| Crystal | Symmetry | Case | Functional | Remark | Result |
|---|---|---|---|---|---|
| amorphous GaZnO_x (Ga/Zn = 1/1) | - | O atom (of a hydroxyl; neighbours Ga at 2.02 Å (which has 6 O), Zn at 2.11 Å (3 O), Zn at 2.12 Å (4 O); H at 0.983 Å; 0.98 Å from the defect) at interstitial H (charge -1; as a hydroxyl; nearest metals Zn at 2.2 Å, Zn at 2.3 Å, Ga at 2.4 Å, Ga at 2.5 Å and Zn at 2.6 Å) | r2SCAN | such values missed their lab check; a learned potential made the glass; metals trap two of the electrons; includes a lasting rearrangement of the glass; the sign means little, as η is near 1 | quadrupole coupling C_Q of ¹⁷O 5.08 MHz; field-gradient asymmetry η 0.85 |
| reaction Hf(CH3)2Cp2* → Hf(CH2)(CH3)Cp2* + H* on Si-terminated HfSi(210) (axes b < c < a) | - | - | r²SCAN+rVV10//rev-vdW-DF2 | the same calculation in rev-vdW-DF2 missed its lab check | activation barrier from the adsorbed reactant 1.05 eV; energy of the transition state relative to the gas-phase reactant -0.35 eV |
| lone Al adatom on biaxially stretched graphene (1.5% tensile strain) | - | - | r²SCAN+rVV10 | - | distance to the nearest C atom (at its lowest site) 2.54 Å; height above the clean surface's outermost atom (at its lowest site) 2.07 Å; Bader charge (at its lowest site) 0.84 e; magnitude of its Hirshfeld spin moment (at its lowest site) 0.00 μB |
| β-Ga2O3 | C2/m | vanadium (V, which isn't a vacancy) on Ga's site, on the Ga site with 6 O neighbours at a mean 2.00 Å, net spin 0 μB at charge +2 and 1 μB at charge +1, in a metastable form at charge +2 | HISS + one-dimensional multiphonon theory with HSE06 coupling | the host also self-traps holes; other routes probably dominate; the repulsion is overstated; such values missed their lab check badly, and real capture can be far faster | direct multiphonon capture cross-section at 300 K (hole capture at charge +1) 1.1e-21 cm² |
| dissociation step Mo(NH3)P(PF3)2(ad) → Mo(NH3)P(PF3)(ad) + PF3(ad) on β-Mo2N(001) with mixed Mo/N termination | - | - | rev-vdW-DF2 | this method puts whole depositions too far uphill | reaction energy (each species adsorbed separately) 0.17 eV |
| the reaction RhCl(CO)* → RhCl* + CO* on Al/Rh-terminated RhAl(110) precovered with 4.0 Cl per nm² | - | 1.01 nm² cell | harmonic transition-state theory on optB88-vdW//rev-vdW-DF2 | the same calculation in rev-vdW-DF2 missed its lab check on clean surfaces' barriers; the layer rearranges into a higher form than its reference, and a lower one may exist; the barrier may be too high, as the path starts above the reactants' lowest state | log10 of the forward rate constant in s⁻¹ (200 °C) 1.6; log10 of the forward rate constant in s⁻¹ (300 °C) 3.6; log10 of the forward rate constant in s⁻¹ (400 °C) 5.0 |
| adsorbate-free Cu (111) facet | - | C atom (bonded to H, 2 C and Sc; one of 10 alike) of intact adsorbed ScCp3, adsorption density 1.14 nm⁻² | RPBE ΔSCF on r²SCAN+rVV10 geometries | its lab check passed, but had no case like this; partly dissociated, with a bond stretched by over 18%; a charge-transfer final state, so the main line may lie higher | core-level C 1s binding energy (from the Fermi level, calibrated to one measured line) 284.80 eV |
| otherwise H-covered Si(001)-2×1 | - | band of the Ge-B stretch of BH2 bonded to Ge and Si (mixed with the bend of SiH bonded to B and two Si; skeletal bend at SiH bonded to B and two Si; the lower in wavenumber of 2 such; one mode per cell) at the reacting site after the step BH3(g) → BH2* + H* (at the two atoms of one dimer (bare Si and bare Ge)), 2.4 nm² cell | rev-vdW-DF2 | other bonds also changed, which the equation doesn't show; the product may have lower forms | harmonic wavenumber 513 cm-1 |
| zinc-blende gallium(III) arsenide | F-43m, cubic | Ga_{i} defect, minimum-energy configuration at every charge state | r2SCAN | - | isotropic principal value of the elastic dipole (positive if it expands the crystal) (charge +1, Fermi level at the valence band top) 9.5 eV |
| hydroxylated monoclinic ZrO2(-111) surface (4.5 bridging OH/nm²) | - | C atom (in C5H5Zr; bonded to H, 2 C and Zr; one of 5 alike) of the adsorbed product of the step O-H* + (O)2Zr(C5H5)(NMe2)* → (O)3Zr(C5H5)* + HNMe2 (earlier: ZrCp(NMe2)3 binds at O-H and loses NMe2 as HNMe2, then the grafted group loses NMe2 as HNMe2 to another O-H), adsorption density 0.75 nm⁻² | PBEsol ΔSCF on r²SCAN+rVV10 geometries | its lab check passed, but had no case like this; the product may have lower forms | core-level C 1s binding energy (from the vacuum level of the adsorbate-free surface, calibrated to one measured line) 289.58 eV |
| bimolecular gas-phase insertion step GeH2 + SiCl(CH3)3 → CH3GeH2SiCl(CH3)CH3 | - | - | ωB97M-V//ωB97X-D3(BJ) | this method missed its lab check on activation energies | activation enthalpy at 298 K (from separated reactants, singlet path) 81.1 kJ/mol |
| hexagonal ruthenium metal | P6_3/mmc, hexagonal | C_i-N_i defect pair, 96-site supercell, pair separation 3.53 Å, 1 common host neighbor, C coordinated by 6 Ru and N by 6 Ru | RPBE on rescaled r²SCAN geometries | not checked against measurements | binding energy (positive if they attract) -0.073 eV |